{"compound": "Ce2S3F", "space_group": "Ibam", "method": "r²SCAN", "average volume per atom [Å^3/atom]": 23.6}
{"compound": "La3UZr2N6", "space_group": "C2/m", "method": "r²SCAN", "average volume per atom [Å^3/atom]": 15.1}
{"compound": "Ca3Ag3Zn2", "space_group": "Cmcm", "method": "r²SCAN", "average volume per atom [Å^3/atom]": 23.2}
{"compound": "Nb4CuC2S", "space_group": "P-6m2", "method": "r²SCAN", "average volume per atom [Å^3/atom]": 13.8}
{"compound": "LaYSc2Co", "space_group": "P4/mmm", "method": "r²SCAN", "average volume per atom [Å^3/atom]": 26.5}
{"compound": "LiNpSeS", "space_group": "R3m", "method": "r²SCAN", "average volume per atom [Å^3/atom]": 23.2}
{"compound": "PdCuAg2", "space_group": "F-43m", "method": "r²SCAN", "average volume per atom [Å^3/atom]": 15.3}
{"compound": "vacancy-ordered double perovskite Cs2NbCl6", "method": "r2SCAN+rVV10", "average volume per atom [Å^3/atom]": 29.7}
{"compound": "Zn7V3O12(SO4)(OH)3", "space_group": "P63mc", "method": "r²SCAN", "average volume per atom [Å^3/atom]": 11.0}
{"compound": "LiLa2WO6", "space_group": "P21/c", "method": "r2SCAN+U", "average volume per atom [Å^3/atom]": 12.7}
{"compound": "NaTlHgCl4", "space_group": "P21/m", "method": "r2SCAN+rVV10", "average volume per atom [Å^3/atom]": 27.7}
{"compound": "Rb4Au2BiSb", "space_group": "Amm2", "method": "r2SCAN+rVV10", "average volume per atom [Å^3/atom]": 37.4}